Simulation summary

Formula & Case & Functional & Remark & Charge state stable throughout the band gap of amorphous InGa$_{3}$Zn$_{2}$O$_{8}$ [e] \\
\hline
vacant O site near the boundary between non-crystalline HfO$_{2}$ and non-crystalline InGa$_{3}$Zn$_{2}$O$_{8}$ & 2.0 Å deep in the a-HfO$_{2}$ layer measured from interface 1, bonded to 3 Hf and 1 Zn & r²SCAN & one site in one model; shallow levels aren't counted; includes a wider rearrangement of the stack; a lower structure may be missing & 2 \\